| formula | case | functional | remark | result |
|---|---|---|---|---|
| amorphous In-Ga-Zn oxide (In:Ga:Zn = 2:2:1) | O atom (bonded to 1 In and 2 Ga at 1.84 to 2.14 Å), defect-free, quenched sample 4 | LAK on r²SCAN geometries | such values missed their lab check; a learned potential made the glass | C_Q(¹⁷O) 5.19 MHz |
| amorphous In-Ga mixed oxide with a molar In-to-Ga ratio of 1:1 | O atom (bonded to 4 In; 2.67 Å from the defect) at an O vacancy (charge 0; the missing O was bonded to 3 In; nearest metals In at 1.8 Å, In at 2.0 Å, In at 2.0 Å, Ga at 3.2 Å and In at 3.6 Å) | LAK on r²SCAN geometries | such values missed their lab check; a learned potential made the glass | C_Q(¹⁷O) 2.07 MHz |
| amorphous HfO2 bearing 6.7 OH groups per square nanometer | C atom (bonded to H, O and C, and to O of the surface) of intact adsorbed butanal, adsorbate coverage of 0.84 per nm² | HSE06 ΔSCF on r²SCAN+rVV10 geometries | not checked against measurements; one small patch, and a learned potential made the glass; a bond of the surface opens | core-level C 1s binding-energy shift (relative to C bonded to H, O and C in gaseous butanal) -1.35 eV |
| wurtzite GaN with Mg on 16.7% of the cation sites and Ti on 16.7% of the cation sites | (0001) film at 0% biaxial strain, one quasi-random Ga32Mg8Ti8N48 cell, single domain | r²SCAN | not checked against measurements | stiffness tensor element c11 302 GPa; stiffness tensor element c12 129 GPa; stiffness tensor element c13 107 GPa; stiffness tensor element c33 290 GPa; stiffness tensor element c44 82 GPa |
| amorphous InGaZnO4 (cooled at 3 K/ps) | O atom (bonded to 1 In and 2 Ga; 3.89 Å from the defect) at an O vacancy holding one H (charge -1; as H on metal; the missing O was bonded to 1 In, 1 Ga and 2 Zn; nearest metals Zn at 1.6 Å, Zn at 1.9 Å, Ga at 2.2 Å, In at 2.6 Å and Ga at 3.0 Å) | r²SCAN | not checked against measurements; a learned potential made the glass; metals trap two of the electrons, and in HSE06 such forms are almost never as stable as charge +1; without the cell's charged background, about 0.2 eV higher per unit of positive charge; with the core hole its sign may differ | O 1s BE shift (initial state only) vs. mean O BE of the defect-free film -0.52 eV; O 1s BE shift (initial state only, same atom, defective minus pristine) -0.27 eV |
| HNMe2 adsorbed on Si(100)-(2×1), with one F on each dimer atom | coverage 0.85 per nm², intact | RPBE-D3//r²SCAN+rVV10 | not checked against measurements | adsorption energy (negative if bound) -0.52 eV |
| the reaction Al(N(CH3)2)(Me-amd)* → Al(N(CH3)2)* + Me-amd* on Al/Ir-terminated IrAl(110) | Me-amd: N,N'-dimethylacetamidinate | RPBE//rev-vdW-DF2 | DFT didn't follow the whole path | activation energy from the adsorbed reactant 1.09 eV |
| gas-phase dissociative electron attachment e⁻ + MoCl(OEt) → MoCl + OEt⁻ | - | r²SCAN-D4//ωB97X-D3(BJ) | not checked against measurements | minimum energy thermochemically required for the reaction at 0 K 1.96 eV |